When tetragonal GaInN2 [P-4m2] ((100)-plane biaxial strain: +1%) is calculated with GFN1-xTB (tight binding), the E_strain is 1.465 meV per atom and the direction-averaged in-plane stress σ_ip (positive for tension) is 1.548 GPa.
We ran DFT (LDA) on monoclinic Au5Pd3Pt4 [Cm] and found that its average DOS within approximately ±0.4 eV of the Fermi level is 0.926 states/eV per atom.
We ran HSE03 on CoPt8 [I4/mmm] (+0.75% biaxial strain in the (001) plane) and found that its average DOS within approximately ±0.2 eV of the Fermi level is 0.677 states/eV per atom, its spin polarization near the Fermi level is -1.78 %, its maximum site-projected spin moment is 2.526 μB, its E_strain is 1.207 meV per atom and its direction-averaged in-plane stress σ_ip (positive for tension) is 1.715 GPa.
We ran SevenNet-l3i5 (machine-learned potential) on WRuAl [P3112] (remark: doubtful: the cell is unstable against strain in DFT) and found that its polycrystalline shear modulus in the Voigt-Reuss-Hill approximation is 36.71 GPa, its aggregate Young's modulus Y (VRH) is 104.0 GPa, its elastic tensor component C11 is 279.6 GPa, its elastic tensor component C12 is 169.0 GPa, its elastic tensor component C13 is 167.6 GPa and its elastic tensor component C33 is 321.9 GPa.